CsCl-type LaAg(100) surface (space group Pm$\bar{3}$m) by DFT (PBE) => surface energy per unit area 0.93 J m-2
high-k/metal gate stack of TiC, 1.8 nm HfO$_2$ and 0.7 nm interfacial SiO$_2$ whose cap plane contains 1 Ti, oxygen plane 2 N and contact plane 4 Hf by our DFT code (PBE) => Vth -0.112 V, EWF 4.09 eV, interfacial work of separation 6.23 J m-2
I1 Mo1 Na3 O4 (space group P4/nmm) by r2SCAN+U => crystallographic density D$_x$ 3.54 g/cm³, formation energy ΔE$_{cp}$ relative to the most competing phases 83 meV/atom
F5 Pt1 Rh1 (space group C2/c) by DFT (r2SCAN) => atomic volume 14.5 Å³/atom
Mg1 Rh3 Te6 (space group P$\bar{3}$1m) by DFT (r2SCAN) => atomic volume 24.7 Å³/atom
Cu2 Rh1 Sn1 (space group F$\bar{4}$3m) by DFT (r2SCAN) => atomic volume 14.4 Å³/atom
γ-gallium by DFT (r2SCAN) => crystallographic density D$_x$ 6.34 g/cm³, formation energy ΔE$_{cp}$ relative to the most competing phases 83 meV/atom, energy of cohesion 2.76 eV atom⁻¹, N(E$_F$) 0.29 per eV per atom; vs lab value: Ga (Cmce): cohesive energy = 277 kJ/mol (heat of sublimation); Ga (complex, Cmce): density = 5.91 g/cm³ (298 K)
negatively charged NV center in diamond with cap-site and back-site germanium at a strain of (+2%, +1.2%, +2%) by r2SCAN with broken-symmetry determinants => triplet-to-singlet excitation energy 0.076 eV
tetragonal platinum(II) oxide(211) surface by r2SCAN+rVV10 => surface energy per unit area 1.46 J m-2
NpPd3 (space group Pm-3m) by DFT (r2SCAN) => net magnetic moment μ 0.00 μB/atom
O6 Pb1 Sn1 Ti2 (space group C2/m) by r2SCAN+rVV10 => crystallographic density D$_x$ 6.03 g/cm³, formation energy ΔE$_{cp}$ relative to the most competing phases 41 meV/atom, energy of cohesion 5.92 eV atom⁻¹
GaAs (dopant: Mg, doping density: 10^17.55/cm³, growth: 700 °C at anion share 0.5) by VASP (PBEsol with hybrid band edges) => log₁₀ of the hole density in cm⁻³ 17.51, acceptor ionization energy 0.0203 eV, common logarithm of the compensating charge per cubic centimetre 13.39, chemical-potential supersaturation -0.296 eV
Al1 Ir2 Si1(001) surface (space group I4/mmm) by DFT (r2SCAN) => surface energy per unit area 1.55 J m-2
Ir2 Rh1 Se2 Te4 (space group C2/m) by DFT (PBEsol) => crystallographic density D$_x$ 9.73 g/cm³, N(E$_F$) 0.16 per eV per atom
Pd3Cu/Rh/Pt(111) at +1.5% strain by RPBE => ε$_d$ -1.91 eV
Lu1 Pd1 Te1(111) surface (space group F$\bar{4}$3m) by r2SCAN+rVV10 => surface energy per unit area 0.47 J m-2
Cu1 Pb1 S3 Y1 (space group Pnma) by hybrid DFT (HSE06) => calculated E$_g$ (direct) 2.49 eV
As1 Nb1 Si1(001) surface (space group P4/nmm) by r2SCAN+rVV10 => work function φ 5.20 eV
Eu1 Ir2 Sb2 (space group P4/nmm) by DFT (r2SCAN) => E$_{form}$ -0.62 eV atom⁻¹
Cl6 Li1 Lu1 Rb2 (space group I4/m) by r2SCAN+rVV10 => atomic volume 26.3 Å³/atom
Ir1 Sb1 Sc1 (space group Pnma) by DFT (r2SCAN) => E$_{form}$ -0.89 eV atom⁻¹
hexagonal nickel nitride by DFT (r2SCAN) => E$_{form}$ 0.03 eV atom⁻¹
Nb5Sb4 (space group I4/m) by DFT (r2SCAN) => crystallographic density D$_x$ 8.18 g/cm³, formation energy ΔE$_{cp}$ relative to the most competing phases -24 meV/atom, energy of cohesion 5.07 eV atom⁻¹, N(E$_F$) 0.46 per eV per atom; vs lab value: density = 8.17 g/cm³
BCl3, 120 °C by B3LYP-D3(BJ) saddle energies with OrbMol vibrations in transition-state theory and a hole-coating simulation => log₁₀ of the exposure needed for conformal coating of the hole (Pa·s) 1.60